Simulation summary

PrOsPO (space group P4/nmm)
functional: r2SCAN
wavelength at the reflectance minimum: 400 nm
reflectivity at the bottom of the spectral dip: 32 %